Compound & Symmetry & Case & Method & Remark & Mean Fermi velocity [10⁵ m/s] \\
\hline
AgCu & P4/mmm & +1% uniaxial strain along [100] & AM05 & doubtful & 11.73 \\